According to HSE06@PBE, SnSi₂S₅O (P1, no. 1) has a calculated bandgap energy of 2.72 eV.